compound	space group	system	method	average κL at 300 K (BTE, r2SCAN) [W/m-K]	κ_lat along the lowest-conductivity axis (T = 300 K, BTE, r²SCAN) [W/m-K]	ratio of κL in the most conductive direction to that in the least conductive at 300 K (Boltzmann transport, r²SCAN)	mean relative spectral width of the phonon modes at 300 K from Boltzmann transport theory at the r²SCAN level [%]	off-diagonal fraction κOD/κL at 300 K (BTE, r2SCAN) [%]	mean phonon thermal conductivity κph at 300 K and 20 nm grain size calculated using r2SCAN with van der Waals corrections [W/m-K]
HgGa₄As₄S	I4̄, No. 82	temperature: 300, grain: 20	Boltzmann equation in r2SCAN+rVV10	4.04	3.91	1.09	1.67	3.39	1.224